crystal	space group	functional	G_Hill [GPa]	Hill-averaged Young's modulus [GPa]	elastic stiffness c11 [GPa]	elastic stiffness c12 [GPa]	elastic stiffness c13 [GPa]	elastic stiffness c33 [GPa]
V2Mn3CoPb2	R3m	r2SCAN	82.32	217.0	311.4	143.5	140.3	316.8